First-principles data

Compound & Space group & System & Functional & Result \\
\hline
TaAu$_{4}$ & C2/m, monoclinic & silver dopant on a gold site (site 2 of 2), 1 in every 24 substituted & r2SCAN+SOC & electronic DOS in a window of about ±0.4 eV centered on the Fermi energy 0.602 states/eV per atom \\
Sc$_{2}$Fe$_{2}$CSn$_{2}$ & C2/m, monoclinic & - & r²SCAN & electronic DOS in a window of about ±0.2 eV centered on the Fermi energy 0.390 states/eV per atom; spin polarization ratio near the Fermi energy -13.84 %; maximum local spin moment 2.644 μB \\
Mg$_{4}$Cu$_{5}$Zn & P4/mmm, tetragonal & neutral magnesium-on-zinc antisite defect, 40-atom simulation cell & r2SCAN+D3(BJ)-ATM & electronic DOS in a window of about ±0.4 eV centered on the Fermi energy 0.273 states/eV per atom \\
(100) TiWCu surface & P4/nmm, tetragonal & slab thickness = 7.8 Å & r²SCAN & electronic DOS in a window of about ±0.2 eV centered on the Fermi energy 0.911 states/eV per atom \\